First-principles data

hybrid DFT (HSE06) run on Al₄InTe₇ (Pmn2₁), Pb at the Al position (Pb_Al) (site 2 of 2), on 1 of 16 sublattice sites (remark: doubtful: it includes the strain energy of another functional's geometry) finished: substitution energy = 0.16 eV
DFT (LDA) run on Zr2CoGa (P21/m) finished: density of states within about 0.2 eV of the Fermi level = 0.842 states/eV per atom
MACE-MPA-0 (machine-learned potential) run on Hf4FePt (P4/mcc), Ni substituting for Fe, 1 in 4 finished: substitution energy = -0.24 eV
DFT (r2SCAN) run on AcAsOZn(100) surface (P4/nmm), slab thickness = 8.3 Å finished: computed smallest direct gap = 1.385 eV
DFT (PBEsol) run on Ge₄Ni₄Ti₃Zr (P4̄3m) finished: formation energy = -0.76 eV/atom
r2SCAN+SOC run on HfIn₂Mg₂Zr₃ (Fmmm) finished: density of states within about 0.4 eV of the Fermi level = 0.771 states/eV per atom
DFT (PBEsol) run on AuNaSe₂(010) surface (P2₁/c), slab thickness = 16.7 Å finished: surface energy = 0.70 J/m2
vdW-DF-cx run on FeLaRuSi₂(100) surface (I4̄m2), slab thickness = 6.2 Å finished: work function = 4.02 eV
DFT (r2SCAN) run on AgIn₃Sb₂Te₂ (P4̄m2), Hg at the In position (Hg_In) (next to 2 Sb and 2 Te), on 1 of 12 sublattice sites finished: lattice constant a = 4.590 Å, lattice constant c = 13.12 Å, mean distance from the doped site to its 4 nearest neighbours = 2.822 Å, change in volume per atom = -0.362 %
MACE-MPA-0 (machine-learned potential) run on Hf2ZrTiN4 (C2/m), (010) surface, 7.9 Å film finished: surface energy = 2.43 J/m2
LAK run on CsCl-type nickel monoaluminide, Re at the Ni position (Re_Ni), on 1 of 16 sublattice sites (remark: doubtful: it includes the strain energy of another functional's geometry) finished: substitution energy = 1.09 eV
DFT (r2SCAN) run on SrCaMg4O6 (C2/m) finished: volume = 11.8 Å³/atom
DFT (r2SCAN) run on CrRhAs (P-62m), (10-10) surface, 22.1 Å film (remark: not the ground state) finished: mean distance to the nearest neighbour = 2.510 Å, distance between the film's outermost nuclei = 21.00 Å, shortest distance between two atoms = 2.427 Å
SevenNet-0 (machine-learned potential) run on RbLiSnCl6 (P312), (11-20) surface, 6.5 Å film finished: surface energy = 0.07 J/m2
r2SCAN+rVV10 run on HNa₃Te (Pm3̄m), Sb at the Te position (Sb_Te), on 1 of 8 sublattice sites finished: net spin moment of the cell = 1 μB, largest spin moment on one atom = 0.514 μB
HISS run on Pb₂S₃Sn₂Te(100) surface (P1̄), slab thickness = 6.9 Å (remark: doubtful: it includes the strain energy of another functional's geometry) finished: surface energy = 0.52 J/m2